First-principles data

Within WC+SOC, cubic CuLi3 (space group Pm-3m, No. 221) (remark: doubtful) is found to have an average vF of 6.359 10⁵ m/s. Zn2FeSi (space group Fm-3m) (at 12 GPa) was studied in DFT-PBEsol (remark: doubtful), where its average vF equals 3.164 10⁵ m/s. Mg2CdPb (space group F-43m) (on the lattice of Li2CdPb) was studied in DFT-PBE (remark: doubtful), where its average vF equals 8.840 10⁵ m/s. tetragonal GaNiRuTi (space group P4mm, No. 99) was studied in DFT-PBEsol (remark: doubtful), where its average vF equals 3.615 10⁵ m/s. In2NSb (space group R3m) was studied in DFT-PBEsol (remark: doubtful), where its average vF equals 4.901 10⁵ m/s. silver (Ag) was studied in optB86b-vdW, where its average vF equals 14.10 10⁵ m/s, its polycrystalline shear modulus in the Voigt-Reuss-Hill approximation equals 32.57 GPa, its aggregate Young's modulus Y (VRH) equals 88.79 GPa, its C11 equals 131.1 GPa, its C12 equals 96.71 GPa and its C44 equals 49.90 GPa. Experimentally, it has a shear modulus of 29 GPa (fcc), a Young's modulus of 76 GPa (fcc), a C11 of 119 GPa (single crystal), a C12 of 92 GPa (fcc) and a C44 of 45.4 GPa (fcc, single crystal, 298 K, adiabatic). orthorhombic NiCoGeSi (space group Pmm2, No. 25) was studied in DFT (LDA), where its average vF equals 3.243 10⁵ m/s. Within r2SCAN+rVV10, 1T-platinum ditelluride (at a pressure of 1.5 GPa) (remark: doubtful) is found to have an average vF of 5.766 10⁵ m/s. Within DFT-PBEsol, tetragonal nickel(II) sulfide (NiS) (space group P4/nmm, No. 129) (at a pressure of 2 GPa) is found to have an average vF of 3.375 10⁵ m/s. Within r2SCAN+rVV10, trigonal SnCuAg (space group P3m1, No. 156) (remark: doubtful) is found to have an average vF of 10.04 10⁵ m/s. Within DFT-PBEsol, hexagonal Mn2OTe (space group P-6m2, No. 187) is found to have an average vF of 2.511 10⁵ m/s and a highest spin moment of any atom of 3.796 Bohr magnetons. Within SCAN, rhombohedral TiNaNBr (space group R3m, No. 160) (biaxially strained by +1.5% in the (0001) plane) is found to have an average vF of 2.444 10⁵ m/s and a highest spin moment of any atom of 0.848 Bohr magnetons. Within optB88-vdW, ZrN (space group P63/mmc) (-1.5% biaxial strain in the (0001) plane) (remark: doubtful) is found to have an average vF of 4.719 10⁵ m/s. trigonal Al2Ni (space group P-3m1, No. 164) (biaxially strained by +1.5% in the (0001) plane) was studied in DFT-PBEsol (remark: doubtful), where its average vF equals 5.798 10⁵ m/s. Within DFT (LDA), orthorhombic AlCuNb2 (space group Pmmm, No. 47) (biaxially strained by +0.5% in the (001) plane) (remark: doubtful) is found to have an average vF of 3.454 10⁵ m/s. hexagonal ordered Hf0.5Zr0.5N (space group P-6m2, No. 187) (+1% uniaxial deformation along [1-100]) was studied in DFT-PBE (remark: doubtful), where its average vF equals 4.587 10⁵ m/s. LiIr (space group P-6m2) (+6.75% shear strain between [0001] and [11-20]) was studied in revTPSS (remark: doubtful), where its average vF equals 4.827 10⁵ m/s. monoclinic SnInAg (space group Cm, No. 8) was studied in DFT (r2SCAN) (remark: doubtful), where its average vF equals 10.74 10⁵ m/s. Within revPBE+D3, rhombohedral AlInNSb (space group R3m, No. 160) (in the InGaNSb lattice) (remark: doubtful) is found to have an average vF of 4.416 10⁵ m/s. Within DFT-PBEsol, tetragonal VMoN2 (space group P4/mmm, No. 123) is found to have an average vF of 4.403 10⁵ m/s. Within WC, trigonal barium disilicide (BaSi2) (space group P-3m1, No. 164) (in the CaSi2 lattice) (remark: doubtful) is found to have an average vF of 5.918 10⁵ m/s.